formula	symmetry	case	method	shift of the outer Ni atoms toward the vacuum, relative to the slab midplane [Å]
Nd2Ni2In(201) surface	P4/mbm, no. 127	terminated by Ni over Nd	r2SCAN	-0.34